1. monoclinic Hf2Nb7 [C2/m]: PBEsol+DMFT largest lasting moment of a d shell in the paramagnet 0.160 μB, largest instantaneous moment of a d shell 1.755 μB, mass enhancement of the quasiparticles 1.105
2. cubic RuSn [Pm-3m]: PBEsol+DMFT largest lasting moment of a d shell in the paramagnet 0.074 μB, largest instantaneous moment of a d shell 1.431 μB, mass enhancement of the quasiparticles 1.148
3. trigonal Al2Si2Ti [P-3m1]: PBEsol+DMFT largest lasting moment of a d shell in the paramagnet 0.213 μB, largest instantaneous moment of a d shell 1.694 μB, mass enhancement of the quasiparticles 1.207
4. cubic Mg3MnO4 [Pm-3m]: PBEsol+DMFT largest lasting moment of a d shell in the paramagnet 4.811 μB, largest instantaneous moment of a d shell 4.829 μB